Computed values

| Compound | Symmetry | System | Theory | Remark | Result | measured |
|---|---|---|---|---|---|---|
| As2BaHf | R-3m | - | HSE06 hybrid DFT | - | bulk modulus B0 69 GPa | - |
| S2Si | Cc | - | DFT (PBEsol) | - | Voigt–Reuss–Hill shear modulus 16.83 GPa; Young's modulus (Voigt–Reuss–Hill average) 41.40 GPa; Poisson's ratio (Hill) 0.230; polycrystalline P-wave velocity 4.644 km/s; S-wave velocity of the polycrystalline material 2.751 km/s | - |
| rock-salt NSc | Fm-3m | - | HSE06 hybrid DFT | - | calculated Eg 0.92 eV | band gap = 0.9 eV |
| Br2ClHRb4 | P2/m | uniaxial [001] strain of -3%, laterally clamped | HSE06 hybrid DFT | - | mean nearest-neighbour distance 3.231 Å; shortest Cl nearest-neighbour distance 3.239 Å; longest Cl–neighbour distance in the first coordination sphere 3.292 Å | - |
| HfZrMoTe6 | P3m1 | - | rVV10 | - | bulk modulus B0 34 GPa | - |
| VAu4 | I4/mmm | -3% biaxial strain in the (001) plane | DFT (PBEsol) | - | atomic volume 15.9 Å³/atom | - |
| A-La2O3 | - | -3% axial strain in the [11-20] direction | MS1 | - | strain energy per atom 3.213 meV atom⁻¹; uniaxial normal stress (compression negative) -2.147 GPa | - |
| TaW5Nb2 | I4/mmm | - | PET-OMat-S (machine-learned potential) | - | formation enthalpy -0.05 eV/atom | - |
| AsGa2In3Sb4 | R3m | -2.25% axial strain in the [0001] direction | SOGGA | - | lowest zone-center optical phonon frequency (negative if imaginary) 25.04 cm⁻¹ | - |
| MoS3SeV | P3m1 | - | rVV10 | - | formation enthalpy -0.88 eV/atom | - |
| Rb2Li2ThO4 | C2/m | - | mBEEF | doubtful | orientationally averaged effective hole mass (harmonic average) 3.408 m_0 | - |
| Ag2Au2CaSr | C2/m | - | r²SCAN+D4 | - | electronic density of states near the Fermi level (within about 0.4 eV) 0.329 states/eV per atom | - |
| Hf2S3Se2TeTi | Cm | - | r²SCAN+D3(BJ) | - | mass per unit volume 6.073 g cm⁻³; mean nearest-neighbour distance 2.542 Å; length of lattice vector a 14.23 Å; unit-cell parameter b 3.632 Å; cell length c 8.711 Å; β (conventional cell) 107.1 deg | - |
| Ag2CdZrO4 | I-4 | - | r2SCAN meta-GGA | without LO-TO splitting | ω_max(Γ) 697 cm⁻¹ | - |
| Au3Hf2Mg | P4/mmm | at 2.5 GPa | DFT (PBEsol) | - | atomic volume 17.9 Å³/atom | - |
| HfNb3AuIn | P1 | - | r²SCAN+SOC | - | electronic density of states near the Fermi level (within about 0.4 eV) 0.736 states/eV per atom | - |